formula, symmetry, case, functional, remark, electron affinity [eV]
CaWO4, I41/amd, "(100) surface, 7.4 Å film", HSE06, -, 2.45
BaTiV2O8, "P-3m1, No. 164", "(10-10) facet, 4.8 Å slab", PBEsol, -, 3.94
Bi2Sb2S3Te3, -, "Pb_{Bi} defect in a sheet, 1-in-4 replacement", HSE06, doubtful, 5.42
Cd2Zn3S2Te3, "R3m, No. 160", "(11-20) facet, 4.2 Å slab", r2SCAN, -, 3.19
BiAs3S6, P21/m, "sheet, 2 layers", LDA, -, 4.52
MgCuAs, "P3m1, No. 156", "(11-20) facet, 8.2 Å slab", r2SCAN+D3(BJ), -, 3.78
Na2MgSnSe4, "I-4, No. 82", "(100) facet, 10.3 Å slab", HSE06, -, 3.84
germanium ditelluride, -, "(001) slab, thickness of about 12 Å, with substitution of the outermost Te by S", r2SCAN, -, 4.72
ZrSe2Cl2, C2/m, "sheet, 2 layers", rev-vdW-DF2, -, 4.83
FrZnBi, -, "(11-20) slab, thickness of about 9 Å, with substitution of the outermost Bi by Sb", PBEsol, -, 2.69
NaSnF2Br, "P2_1/m, No. 11", "(010) facet, 8.1 Å slab", PBEsol, -, 2.33
Pb2ZnO2Cl2, "C2/m, No. 12", "2D form, 2 layers thick", LDA, -, 3.29
MgCdZnS3, "Imm2, No. 44", "(100) facet, 7.9 Å slab", LDA+U, -, 4.19
In3Ga3SSe5, -, 2D form, PBEsol, -, 4.23
CaIn2Ge2, P-3m1, "(11-20) surface, 4.4 Å film", optB88-vdW, -, 3.98
Hg3SSe2, Cc, "(010) surface, 19.3 Å film", BEEF-vdW, -, 5.48
Sn2HfF8, -, "Ga substituting for Sn in a sheet, 1 in 8", HSE06, doubtful, 3.20
InGa3PAs3, P1, "(010) surface, 6.0 Å film", optPBE-vdW, -, 4.82
BaZrN2, -, "(100) slab, ~10 Å thick", r2SCAN, -, 1.12
La3PAs2, "Immm, No. 71", "(001) facet, 12.9 Å slab", r2SCAN, -, 3.44
KCaBrI2, P21/m, "(010) surface, 9.1 Å film", HSE03, -, 2.08
BiAsSe3, "R3m, No. 160", "2D form, 3 layers thick", r2SCAN+rVV10, -, 5.05
Sc2CrH6, "Fm-3m, No. 225", "(111) facet, 7.5 Å slab", LDA, -, 2.61
ZrP2O6F2, "P-3m1, No. 164", "2D form, 2 layers thick", rev-vdW-DF2, -, 3.95